When an O atom (bonded to V; accepting an H bond from O) of intact adsorbed VOCl3 on α-cristobalite SiO2(101) with 4.9 single silanols per nm² (coverage 0.61 per nm²) is calculated with r²SCAN on r²SCAN+rVV10 geometries, the initial-state Bader charge of O (no core hole) is -0.68 e, the atoms-in-molecules (AIM) charge on O with the core vacancy present and its charge counted is -0.46 e and the number of electrons gained by the adsorbate on core-hole formation from Bader analysis, which overestimates the charge transfer is 0.13.